Calculated properties

HfO2 (Pca21), interstitial As; hybrid DFT (HSE06) (remark: the guest may have taken a host atom's site); distance from the As atom to its nearest neighbour, Hf (charge -3): 2.46 Å